Computed values

Li2HfO3 [C2/m] (+3% biaxial strain in the (001) plane) was studied in LDA, where its static εr equals 22.9.
Sc₃TiN₄ [Pm3̄m, no. 221] (+1.5% biaxial strain parallel to (110), zero out-of-plane strain) was studied in GGA-PBE, where its theoretical bandgap energy equals 0.00 eV.
SnSi₇C₈ [Cm, no. 8] was studied in PET-OMat-S+D3(BJ) (machine-learned potential), where its mean atomic volume equals 10.9 A^3/atom.
Within PBE0@PBE, beta-germanium nitride [P6₃/m, no. 176] (+2% biaxial strain parallel to (0001), zero out-of-plane strain) is found to have a theoretical bandgap energy of 3.31 eV.
Within GGA-PBE, a sheet of TaS2 (remark: doubtful) is found to have a density of states within about 0.2 eV of the Fermi energy of 0.486 states/eV per atom.
Within LDA, a free-standing 2D crystal of TiSSe (isotropic in-plane strain of +2%) is found to have a density of states within about 0.2 eV of the Fermi energy of 0.235 states/eV per atom, a strain energy of 5.706 meV/atom and a mean in-plane 2D stress (positive = tensile) of 1.505 N/m.
Na₆CSe [P6̄m2, no. 187] was studied in LDA (remark: doubtful: it includes the strain energy of another functional's geometry), where its enthalpy of formation equals 0.21 eV/atom.
TiTaNbC₃ [I4mm, no. 107] (-1% [110] uniaxial strain) was studied in r²SCAN+rVV10, where its theoretical bandgap energy equals 0.00 eV.
magnesium germanium nitride (MgGeN₂) [R3m, no. 160] was studied in GGA-PBEsol, where its B0 equals 139 GPa.
Eu2HfTiO6 [Fm-3m] was studied in PBE+U, where its net magnetization equals 1.40 μB/atom.
Within MACE-MPA-0 (machine-learned potential), TiMoN₂ [P3̄m1, no. 164] is found to have a B0 of 360 GPa.
Si₄GeC₃ [P4̄3m, no. 215] (biaxial ε∥ = -2%, (001) plane) was studied in GGA-PBE, where its mean atomic volume equals 12.5 A^3/atom.
Within RPBE, Ag₂PdBr₄ [P4/mmm, no. 123] is found to have a conduction-band effective mass of 0.75 m_e.
GeSn2N4 [P21/m] was studied in PET-OMAD-S+D3(BJ) (machine-learned potential), where its mean atomic volume equals 14.9 A^3/atom.
TaNb₃C₄ [P6̄m2, no. 187] (biaxial ε∥ = +1.6%, (0001) plane) was studied in GGA-PBE (remark: doubtful), where its density of states within about 0.2 eV of the Fermi energy equals 0.472 states/eV per atom and its strain energy equals 10.72 meV/atom.
BaSrHf₂O₆ [Fm3̄m, no. 225] was studied in LAK, where its conduction-band effective mass equals 0.49 m_e.
Within LDA, PZT 50/50 (Pb₂ZrTiO₆) [P4/mmm, no. 123] (under 3 GPa) is found to have a mean atomic volume of 12.6 A^3/atom.
Within SevenNet-0 (machine-learned potential), Hf2ZrNb2N5 [Immm] is found to have a mean atomic volume of 11.7 A^3/atom.
TiTaWSi₆ [P2, no. 3] (under uniaxial strain of +3% in the [001] direction, other dimensions fixed) was studied in SCAN, where its density of states within about 0.2 eV of the Fermi energy equals 0.333 states/eV per atom.
MnFeNi₆ [P4/mmm, no. 123] (biaxial ε∥ = +3.6%, (110) plane) was studied in MACE-MPA-0 (machine-learned potential), where its strain energy equals 32.78 meV/atom and its average in-plane normal stress (+ tensile, − compressive) equals 12.30 GPa.
Within GGA-PBE, SnGeSiO₆ [P2, no. 3] (remark: doubtful) is found to have a hole effective mass (harmonic mean over directions) of 2.750 m_e.
Within GGA-PBE, Mn₃B [Cmcm, no. 63] (remark: doubtful) is found to have a density of states within about 0.2 eV of the Fermi energy of 1.121 states/eV per atom, a shear modulus (VRH average) of 155.3 GPa, a Hill Young's modulus EH of 397.3 GPa, a Voigt-Reuss-Hill Poisson ratio ν_VRH of 0.279, a longitudinal sound speed in the polycrystalline material of 8.049 km/s and a transverse wave speed cT in a polycrystalline solid of 4.453 km/s.
Within GGA-PBEsol, Ti₃Ni₅ [Im3̄m, no. 229] is found to have a density of states within about 0.2 eV of the Fermi energy of 1.168 states/eV per atom.
Within PBE+U, TlMnO₂F₂ [C2/c, no. 15] is found to have a lattice constant a of 11.62 Å, a cell length b of 5.270 Å, a c lattice constant of 5.972 Å and a cell angle beta (conventional cell) of 91.80 °.